{"formula": "InB3P2As2", "sg": "Amm2", "case": "V_{As}⁰, 72-atom cell, chemical potentials of the pure elements", "xc": "GAM", "remark": "doubtful: it includes the strain energy of another functional's geometry", "defect formation energy [eV]": -1.03}
{"formula": "LaCu2Zn4", "sg": "I4/mmm", "xc": "DFT-PBEsol", "density of states within about 0.2 eV of the Fermi level [states/eV per atom]": 0.287, "shear modulus (Hill average) [GPa]": 44.98, "Young's modulus (Hill average) [GPa]": 116.8, "elastic constant C11 [GPa]": 165.4, "elastic constant C12 [GPa]": 71.17, "elastic constant C13 [GPa]": 48.41}